PBEsol on HSE06 geometries run on c-BN, complex formed by the boron vacancy and magnesium on the boron site, charge -1, spin 1/2, about C1 symmetry, nucleus: B with 4 N at 1.53 to 1.58 Å, 1.53 Å from the atom with the most spin (remark: the ground state is unsure) finished: ¹¹B isotropic HFCC = -10.1 MHz, b(¹¹B) (A∥ = a + 2b) = 2.30 MHz, nuclear quadrupole coupling constant of ¹¹B = -0.48 MHz, Voronoi spin population of the atom = 0.003 electrons